The (100) facet of ditantalum silicide (Ta2Si) (space group Pnma) (13.4 Å thick film) was studied in HSE12s, where its electron work function equals 3.72 eV. The (111) facet of Pt3In8Ga (space group Pm-3m) (11.1 Å thick film) was studied in r2SCAN meta-GGA, where its electron work function equals 4.16 eV. A (11-20)-oriented film of PdAuSnSb (slab thickness of about 8 Å) was studied in HSE06 hybrid DFT, where its electron work function equals 4.69 eV. Se substituting for S (site 3 of 4) in a sheet of WReS4 (1 out of 24) was studied in DFT (PBEsol) (remark: doubtful), where its electron work function equals 5.54 eV. The (110) facet of La2PdGa (space group P4/mmm) (5.1 Å thick film) was studied in HSE06 hybrid DFT, where its electron work function equals 2.59 eV. The (010) surface of La2CuSn6 (space group Amm2) (6.7 Å film) was studied in HISS, where its electron work function equals 4.11 eV. The (110) facet of Sr2AgGa (space group P4/mmm) (10.8 Å thick film) was studied in r2SCAN meta-GGA, where its electron work function equals 2.65 eV. A (001)-oriented film of Nb2Ru (thickness ≈ 10 Å, Ta substituted for the outermost Nb) was studied in MS0, where its electron work function equals 4.17 eV. The (100) facet of Cu7Al3 (space group C2/m) (19.2 Å thick film) was studied in DFT-LDA, where its electron work function equals 4.40 eV. Within r2SCAN meta-GGA, the (001) facet of Ca8Y (space group I4/mmm) (8.2 Å thick film) is found to have an electron work function of 2.70 eV. Within r2SCAN meta-GGA, the (10-10) surface of WPt3 (space group P63/mmc) (9.5 Å film) is found to have an electron work function of 5.37 eV. The (100) surface of WAl (space group P4/nmm) (13.0 Å film) was studied in rev-vdW-DF2, where its electron work function equals 4.45 eV. Within r2SCAN meta-GGA, the (010) surface of Pt5NiGeSi2 (space group Amm2) (17.3 Å film) is found to have an electron work function of 5.14 eV. Within HSE06 hybrid DFT, the (10-10) facet of CaAg2In (space group P63/mmc) (12.3 Å thick film) is found to have an electron work function of 3.28 eV. The (100) facet of ZrTaC2 (space group P4/nmm) (4.8 Å thick film) was studied in DFT (PBEsol), where its electron work function equals 3.70 eV. Within PBEsol+SOC, the (10-10) surface of TaFeB (space group P-62m) (5.1 Å film) is found to have an electron work function of 3.92 eV.